Calculated properties

compound  system  method  remark  effective U for charge state 0 [eV]  effective U for charge state -1 [eV]
C vacancy near the 4H-SiC/nitrided SiO2 interface, polar faces  3.2 Å into the 4H-SiC from interface 2, the C face, (000-1), of 4H-SiC against nitrided SiO2, at a site bonded to 4 Si  HSE  one site in one model; includes a wider rearrangement of the stack; the carrier is trapped on other atoms nearby; involves a charge that breaks a bond of the interface's own; this method missed its lab check  1.22  0.63